First-principles data

Formula	Symmetry	Functional	Result
Rh₄PdPt₄	I4/mmm, No. 139	DFT (r2SCAN)	magnetisation 0.49 T; spin polarisation at Fermi level 21 %
Cs₃Ta(O₂)₄	I4̄2m, No. 121	DFT (r2SCAN)	energy above hull 102 meV/atom; cohesive energy 4.30 eV/atom; density 5.13 g/cm³; formation energy with spin-orbit coupling -1.572 eV/atom
PbNi(SO₄)₂	C2/m, No. 12	r²SCAN+U	electron effective mass 7.10 electron masses
La₂Pt₃AuGa₄	P4̄m2, No. 115	DFT (r2SCAN)	absorption of a small sphere in water (400 to 700 nm) 25 μm²/μm³; absorption of a small sphere in water (700 to 1350 nm) 5.2 μm²/μm³
NaCdInCl₄	P2₁/m, No. 11	r²SCAN+rVV10	formation energy -1.42 eV per atom
Y₅SbAs₄	I4/m, No. 87	r²SCAN+rVV10	states at Fermi level with spin-orbit coupling 0.09 per eV per atom
K3LuV2O8	P-3m1	GW (G0W0 from r²SCAN)	calculated band gap 6.00 eV
SrAg₂RuF₈	P2/m, No. 10	DFT (r2SCAN)	electron effective mass 45.00 electron masses
C₁₉H₁₄N₄OS	P1̄, No. 2	r²SCAN+rVV10	electron density of states mass 7.4 m_e; effective density of conduction states at 300 K 5.1e+20 per cm³; distance to the next conduction band 0.07 eV; hole mass 12 m_e; hole density of states mass 8.1 m_e; effective density of valence states at 300 K 5.8e+20 per cm³
Ni₂O₃	Ia3̄, No. 206	r²SCAN+U	field gradient Vzz (O) 4.60 ×10²¹ V/m²; field gradient's asymmetry (O) 0.66; quadrupole coupling size (O) 2.85 MHz; highest NQR line (O) 0.796 MHz
LaYNi₂	Amm2, No. 38	DFT (r2SCAN)	reflectance (450 nm) 54 %; reflectance (550 nm) 55 %; reflectance (633 nm) 54 %; reflectance (650 nm) 54 %
AgAlSnS4	I-4	DFT (r2SCAN)	bulk over shear modulus 2.15; longitudinal sound speed 3.93 km/s; transverse sound speed 2.10 km/s; mean sound speed 2.35 km/s; Debye temperature 242 K; minimum lattice thermal conductivity 0.54 W/(m K)